Simulation summary

Q: What does r²SCAN+rVV10 give for the band of the Si-O stretch of OH bonded to Si (mixed with the motion of the slab's own bonds; bend of OH bonded to Si; the higher in wavenumber of 2 such; 6 modes per cell) at the reacting site before the step O-MoOCl3* + H2O → O-MoOCl2(OH)* + HCl (earlier: MoOCl4 binds at O-H and loses Cl as HCl) on SiO2(101) (α-cristobalite, 4.9 single silanols/nm²) (A_cell = 1.6 nm²) (remark: such values missed their lab check in r2SCAN+rVV10)?
A: The position of the band's lowest-lying mode in the harmonic approximation is 938 cm^-1, the harmonic frequency ω of the band's highest-frequency mode is 989 cm^-1, the harmonic IR band position for out-of-plane polarization is 978 cm^-1 and the harmonic vibrational frequency (E ∥ surface) is 964 cm^-1.